Simulation summary

Calculations on Ca2CdPBi in No. 36 with evGW@r2SCAN yield a calculated band gap of 1.3 eV.
Calculations on Tl2Pt3SeS in No. 160 with MACE-MPA-0 (machine-learned potential) (remark: doubtful: it relaxed to a cell whose proportions differ from the given one's by over 8%) yield a lowest optical phonon at the zone centre (negative if imaginary) of -26.27 cm⁻¹.